Computed values

* SiCl4 on the hydroxylated (-111) facet of monoclinic-phase HfO2 bearing both terminal (2.3 nm⁻²) and bridging (2.3 nm⁻²) OH, coverage 0.76 per nm², reacted: split into SiCl3 (on Hf and O) and Cl (on Hf), 1 Si-Cl bond opened: HSE06-D3//r²SCAN+rVV10 (remark: not checked against measurements; other products may be lower) reaction energy for chemisorption from the gas, with reaction at the surface (negative = exothermic) -2.95 eV